Calculated properties

| crystal | system | functional | remark | result |
|---|---|---|---|---|
| wurtzite Al0.67Sc0.33N with Zn on 2.08% of the cation sites and Hf on 2.08% of the cation sites | stress-free, one quasi-random Al30Sc16HfZnN48 cell | r²SCAN+rVV10 | - | mean Bader charge on Al atoms 2.49 e; mean Bader charge on Sc atoms 1.88 e; mean Bader charge on Zn atoms 1.07 e; mean Bader charge on Hf atoms 2.35 e; mean Bader charge on N atoms -2.26 e |
| In-Ga-O in the amorphous phase (In:Ga at. ratio 3:1) | In atom (bonded to 5 O; 3.66 Å from the defect) at an O vacancy holding one H (charge -1; as H on metal; the missing O was bonded to 1 In and 2 Ga; nearest metals Ga at 1.8 Å, In at 2.0 Å, Ga at 2.7 Å, Ga at 3.0 Å and Ga at 3.5 Å) | r2SCAN | not checked against measurements; a learned potential made the glass; it may ionize in a larger cell; metals trap two of the electrons, and in HSE06 such forms are almost never as stable as charge +1; without the cell's charged background, about 0.2 eV higher per unit of positive charge; with the core hole its sign may differ | ΔEB(In 1s, initial state) with respect to the pristine-film In average 0.06 eV; initial-state ΔBE(In 1s) vs. the same atom without the defect 0.10 eV |